Computed values

formula  method  remark  result
Fm-3m Au(111) on I4/mmm Y2BiO2(103)  r2SCAN+rVV10  -  work of separation 1.45 J/m²; shortest distance across 2.53 Å; contact potential 1.51 eV
film of Nb3B4(011) [Immm] on MgSe(100) [Fm-3m]  r2SCAN+rVV10  this method failed a lab check: work of separation  work of separation 1.65 J/m²
CuZn(110) on Ta3N5(110) (pseudobrookite structure)  r2SCAN+rVV10  this method failed its lab check  work of separation 1.15 J/m²; work of adhesion (at most twice the metal's surface energy) 1.15 J/m²; contact angle 107 degrees
Al(111)/β-silicon nitride-structured Si3N4(0001) interface  r2SCAN+rVV10  this method failed its lab check  work of separation 1.55 J/m²; work of adhesion (at most twice the metal's surface energy) 1.55 J/m²; contact angle 60 degrees
film of AlGaN2(100) [Pmc21] [wurtzite (11-20)] on GdTaO4(001) [P2/c]  r2SCAN+rVV10  -  work of separation 3.13 J/m²; shortest distance across 1.78 Å; interface dipole -0.58 eV
Rh(111) on Hf-ended SrHfO3(010) (orthorhombic perovskite structure)  r2SCAN+rVV10  this method failed a lab check: a work of adhesion's change between two substrates  work of separation 1.66 J/m²; work of adhesion (at most twice the metal's surface energy) 1.66 J/m²; contact angle 112 degrees
Nb(110) on YAlO3(100) (orthorhombic perovskite structure)  r2SCAN+rVV10  this method failed a lab check: a work of adhesion's change between two substrates  work of separation 1.85 J/m²; work of adhesion (at most twice the metal's surface energy) 1.85 J/m²; contact angle 105 degrees
film of LaNi2(100) [Fd-3m] on ZnAl2S4(100) [Fd-3m]  r2SCAN+rVV10  this method failed a lab check: work of separation  work of separation 2.70 J/m²
film of Pt2Si(100) [I4/mmm] on Cu2S(101) [P43212]  r2SCAN+rVV10  this method failed a lab check: work of separation  work of separation 1.75 J/m²
Ru(0001)/TiC(001) interface  r2SCAN+rVV10  -  work of separation 3.82 J/m²; work of adhesion (at most twice the metal's surface energy) 3.82 J/m²; contact angle 80 degrees; spacing 1.53 Å
film of Cu2CdSnS4(001) [I-42m] on BaI2(100) [Pnma]  r2SCAN+rVV10  -  work of separation 0.28 J/m²; shortest distance across 2.87 Å; interface dipole 0.33 eV
Ni(111)/Si2N2O(110) interface  r2SCAN+rVV10  this method failed its lab check  work of separation 2.07 J/m²; work of adhesion (at most twice the metal's surface energy) 2.07 J/m²; contact angle 99 degrees
film of ZrS3(001) [P21/m] on InAs(110) [F-43m]  r2SCAN+rVV10  -  work of separation 0.26 J/m²; shortest distance across 3.50 Å; interface dipole 0.02 eV
C2/m BiSe2(100) on I-42d CuInSe2(110)  r2SCAN+rVV10  -  work of separation 0.68 J/m²; shortest distance across 2.42 Å; interface dipole -0.59 eV
film of ScSb(100) [Fm-3m] on WSi2(001) [I4/mmm]  r2SCAN+rVV10  -  work of separation 1.56 J/m²; shortest distance across 2.52 Å; contact potential -0.31 eV
film of Sb2Te2Se(0001) [R-3m] on YOF(0001) [R-3m]  r2SCAN+rVV10  -  work of separation 0.24 J/m²; shortest distance across 3.18 Å; interface dipole 0.05 eV
film of HgIn(01-12) [R-3m] on BN(100) [F-43m]  r2SCAN+rVV10  this method failed a lab check: work of separation  work of separation 0.95 J/m²
film of V3Sb(100) [Pm-3n] on V6Si5(010) [Ibam]  r2SCAN+rVV10  -  work of separation 4.60 J/m²; shortest distance across 2.20 Å; contact potential -0.67 eV
film of Ag(111) [Fm-3m] on PdCoO2(0001) [R-3m]  r2SCAN+rVV10  -  work of separation 3.56 J/m²; shortest distance across 2.79 Å; contact potential 0.07 eV
Fm-3m VH2(111) on P63/m Ba4Ta2O9(0001)  r2SCAN+rVV10  this method failed a lab check: work of separation  work of separation 0.23 J/m²
film of SnO2(101) [P42/mnm] on Ga2O3(100) [C2/m]  r2SCAN+rVV10  -  work of separation 1.26 J/m²; shortest distance across 1.89 Å; interface dipole 0.83 eV
film of RuSb2(110) [Pnnm] on GaP(110) [F-43m]  r2SCAN+rVV10  -  work of separation 0.79 J/m²; shortest distance across 2.52 Å; interface dipole -0.38 eV
C2/c BiO2(100) on Pnna SnWO4(010)  r2SCAN+rVV10  -  work of separation 2.23 J/m²; shortest distance across 1.99 Å; interface dipole -0.08 eV
film of Ti2AlN(0001) [P63/mmc] on CaMg2N2(0001) [P-3m1]  r2SCAN+rVV10  this method failed a lab check: work of separation  work of separation 2.32 J/m²
P63/mcm Zr5Al3C(10-10) on P21/c Ca3WO6(010)  r2SCAN+rVV10  this method failed a lab check: work of separation  work of separation 2.08 J/m²
film of Al(111) [Fm-3m] on YOF(0001) [R-3m]  r2SCAN+rVV10  this method failed a lab check: work of separation  work of separation 0.35 J/m²
Rh(111)/polar orthorhombic hafnia-structured ZrO2(110) interface  r2SCAN+rVV10  this method failed a lab check: a work of adhesion's change between two substrates  work of separation 1.81 J/m²; work of adhesion (at most twice the metal's surface energy) 1.81 J/m²; contact angle 109 degrees
Ga(010) on ZrO2(110) (polar orthorhombic hafnia structure)  r2SCAN+rVV10  this method failed a lab check: a work of adhesion's change between two substrates  work of separation 0.98 J/m²; work of adhesion (at most twice the metal's surface energy) 0.98 J/m²; contact angle 105 degrees
Fe(110)/baddeleyite-structured HfO2(111) interface  r2SCAN+rVV10  this method failed a lab check: a work of adhesion's change between two substrates  work of separation 1.70 J/m²; work of adhesion (at most twice the metal's surface energy) 1.70 J/m²; contact angle 114 degrees
film of ZrIr3(100) [Pm-3m] on AuSn(10-10) [P63/mmc]  r2SCAN+rVV10  -  work of separation 3.15 J/m²; shortest distance across 2.59 Å; contact potential 0.79 eV
film of Ga2AsP(112) [P-4m2] [zincblende (110)] on ZnSnP2(110) [I-42d], lattice match 3  r2SCAN+rVV10  -  work of separation 1.88 J/m²; shortest distance across 2.34 Å; interface dipole -0.01 eV
Ni(111) on N-ended TaN(0001) (tungsten carbide structure)  r2SCAN+rVV10  -  work of separation 3.72 J/m²; work of adhesion (at most twice the metal's surface energy) 3.72 J/m²; contact angle 60 degrees; spacing 1.58 Å